Compound & System & Method & Remark & Result \\
\hline
GaN(0001), with OH on three in four of the top Ga atoms and H2O on the rest & reaction O-H* + MoO2Cl2 → O-MoO2Cl* + HCl (first ligand exchange), cell cross-section 1.05 nm² parallel to the surface & RPBE//r²SCAN+rVV10 & r2SCAN+rVV10 missed its lab check on barriers; a higher saddle may lie on the way; a lower path may exist; other bonds change too; the polar slab has an unscreened field & activation energy from the adsorbed state 1.24 eV; ETS relative to separated reactants 1.99 eV; ΔE‡_rev (adsorbed products) 1.36 eV; ΔE‡_overall, largest rise from any state to a subsequent one, desorption step included 1.99 eV \\
amorphous Si3N4 at coverages of 4.3 NH2/nm² and 4.3 NH/nm² after conversion of one N-H* site to N-MoOF3* by MoOF4 with release of HF & reaction MoOF3* + H2 → MoHF3(OH)*, cell footprint 1.16 nm² & rev-vdW-DF2//r²SCAN+rVV10 & not checked against measurements; its edge-sharing tetrahedra may be unusually reactive; one patch of a glass that a learned potential made; the slab has a lower form & activation barrier from the adsorbed state 2.27 eV; ETS relative to the separated reactants 2.19 eV; energy of the adsorbed products relative to the separated reactants 1.32 eV \\
a-Al2O3 with an OH site density of 7.2 sites/nm² & reaction O-H* + APTES → O-Si(OEt)2(C3H8N)* + EtOH (APTES = (3-aminopropyl)triethoxysilane), cell footprint 1.11 nm² & ωB97M-V//r²SCAN+rVV10 & r2SCAN+rVV10 missed its lab check on barriers; crowded by its periodic images; one patch of a glass that a learned potential made; the slab has a lower form & activation barrier from the adsorbed state 1.40 eV; ETS relative to the separated reactants -1.00 eV \\
Cu2O(100) with 5.6 bridging OH per nm² (a model of copper's native oxide) & reaction O-H* + TiCl4 → O-TiCl3* + HCl, 1.43 nm² cell & r²SCAN+rVV10 & this method missed its lab check on barriers; includes a rearrangement of the surface & activation barrier from the adsorbed state 0.57 eV \\